First-principles data

compound  space group  functional  result
orthorhombic GeLaMn2N  Cmcm  r²SCAN  formation enthalpy -0.89 eV/atom
trigonal AgAl2CaZn2  P-3m1  r²SCAN  mean Bader basin volume V_Bader of Ca 14.8 Å³; mean Bader basin volume V_Bader of Ag 21.2 Å³; mean Bader basin volume V_Bader of Zn 24.2 Å³; mean Bader basin volume V_Bader of Al 15.1 Å³